First-principles data

Compound	Space group	System	Functional	Remark	Result
orthorhombic Ni3Pd	#47	-	WC	-	density of states within about 0.2 eV of the Fermi level 1.637 states/eV per atom; spin polarisation near the Fermi level -79.86 %; largest spin moment on one atom 0.711 μB
titanium monosilicide	-	(100)-oriented film, about 7 Å thick, with vanadium in place of the outermost titanium	DFT-LDA	-	density of states within about 0.2 eV of the Fermi level 0.921 states/eV per atom; largest spin moment on one atom 0.001 μB
dhcp La	P63/mmc	(0001) surface, 6.1 Å film	AM05	-	density of states within about 0.2 eV of the Fermi level 1.443 states/eV per atom
(11-20)-oriented trigonal diniobium carbide surface	#164	7.8 Å thick	DFT (PBE)	-	density of states within about 0.2 eV of the Fermi level 0.616 states/eV per atom
orthorhombic O4TaW	#65	-	DFT (PBE)	-	density of states within about 0.2 eV of the Fermi level 0.450 states/eV per atom
(1 1 0)-oriented orthorhombic NiPdSi2 surface	#25	6.8 Å thick	DFT-LDA	-	density of states within about 0.2 eV of the Fermi level 0.329 states/eV per atom
(1 0 1)-oriented L10 iron platinum surface	-	4.4 Å thick	DFT (PBE)	-	density of states within about 0.2 eV of the Fermi level 0.944 states/eV per atom; spin polarisation near the Fermi level -65.88 %; largest spin moment on one atom 3.187 μB
Mn3Sn	P63/mmc	-	DFT (PBE)	doubtful	density of states within about 0.2 eV of the Fermi level 0.779 states/eV per atom; spin polarisation near the Fermi level -7.01 %
monoclinic MoNbS4	#12	atomically thin sheet, thickness of 2 layers	PBE+D3(BJ)	-	density of states within about 0.2 eV of the Fermi level 0.516 states/eV per atom
(1 0 0)-oriented tetragonal tetrapalladium sulfide surface	#114	5.1 Å thick	r2SCAN meta-GGA	-	density of states within about 0.2 eV of the Fermi level 0.963 states/eV per atom
δ′-niobium nitride	#194	-	BLYP	-	density of states within about 0.2 eV of the Fermi level 0.208 states/eV per atom; mean Fermi velocity 4.477 10⁵ m/s
(1 0 0)-oriented tetragonal B2Fe2Y surface	#139	5.4 Å thick	vdW-DF-cx	-	density of states within about 0.2 eV of the Fermi level 0.669 states/eV per atom; spin polarisation near the Fermi level -34.74 %; largest spin moment on one atom 1.678 μB
(1 0 0)-oriented orthorhombic NbTi surface	#65	4.8 Å thick	DFT-LDA	-	density of states within about 0.2 eV of the Fermi level 1.476 states/eV per atom
TaW	Cmmm	(010) surface, 11.6 Å film	RPBE	-	density of states within about 0.2 eV of the Fermi level 0.812 states/eV per atom
(0001)-oriented ruthenium surface	-	12.7 Å thick	MS2	-	density of states within about 0.2 eV of the Fermi level 0.976 states/eV per atom
Ta2NbC3	P-3m1	(10-10) surface, 8.2 Å film	DFT (PBE)	-	density of states within about 0.2 eV of the Fermi level 0.362 states/eV per atom
3R-NbSe2	R3m	-	DFT-LDA	-	density of states within about 0.2 eV of the Fermi level 0.874 states/eV per atom; mean Fermi velocity 2.616 10⁵ m/s
CrTiZrN3	Imm2	-	DFT (PBEsol)	-	density of states within about 0.2 eV of the Fermi level 0.350 states/eV per atom; spin polarisation near the Fermi level -15.91 %; largest spin moment on one atom 2.322 μB
(1 0 1)-oriented tetragonal Na2Zn surface	#140	9.0 Å thick	PBE+D3(BJ)	doubtful	density of states within about 0.2 eV of the Fermi level 0.541 states/eV per atom
(1 0 0)-oriented tetragonal NbO4V surface	#119	3.9 Å thick	RPBE	-	density of states within about 0.2 eV of the Fermi level 0.407 states/eV per atom; spin polarisation near the Fermi level 74.25 %; largest spin moment on one atom 1.476 μB
(1 1 1)-oriented cubic NiW3 surface	#221	6.7 Å thick	DFT (PBE)	-	density of states within about 0.2 eV of the Fermi level 1.201 states/eV per atom
PtPdSi	I-4m2	(100) surface, 4.0 Å film	DFT (PBEsol)	doubtful	density of states within about 0.2 eV of the Fermi level 0.422 states/eV per atom
SnGe	R-3m	-	DFT (PBE)	-	density of states within about 0.2 eV of the Fermi level 0.186 states/eV per atom; mean Fermi velocity 5.209 10⁵ m/s
(11-20)-oriented rhombohedral HfSe4Zr surface	#166	10.0 Å thick	DFT (PBE)	-	density of states within about 0.2 eV of the Fermi level 0.142 states/eV per atom
(0 0 1)-oriented monoclinic Ge2MnRe surface	#4	9.6 Å thick	r2SCAN meta-GGA	-	density of states within about 0.2 eV of the Fermi level 0.465 states/eV per atom; spin polarisation near the Fermi level -0.93 %; largest spin moment on one atom 3.226 μB
D023 ZrAl3	I4/mmm	(100) surface, 4.0 Å film	DFT (PBEsol)	-	density of states within about 0.2 eV of the Fermi level 0.637 states/eV per atom
(0 1 0)-oriented monoclinic GeNi2Si surface	#11	8.4 Å thick	PW91	-	density of states within about 0.2 eV of the Fermi level 0.393 states/eV per atom
silver	-	(0001)-oriented film, about 7 Å thick, with palladium in place of the outermost silver	DFT (PBEsol)	-	density of states within about 0.2 eV of the Fermi level 0.957 states/eV per atom
rhombohedral AgCo	#166	-	DFT (PBEsol)	-	density of states within about 0.2 eV of the Fermi level 1.118 states/eV per atom; mean Fermi velocity 3.198 10⁵ m/s; spin polarisation near the Fermi level -74.48 %; largest spin moment on one atom 1.756 μB
(10-10)-oriented trigonal titanium aluminide surface	#164	7.7 Å thick	WC	-	density of states within about 0.2 eV of the Fermi level 1.100 states/eV per atom
(10-10)-oriented trigonal AlAs2In surface	#164	6.7 Å thick	DFT (PBEsol)	doubtful	density of states within about 0.2 eV of the Fermi level 0.384 states/eV per atom
(0 0 1)-oriented cubic tantalum surface	#229	14.8 Å thick	r2SCAN meta-GGA	-	density of states within about 0.2 eV of the Fermi level 0.913 states/eV per atom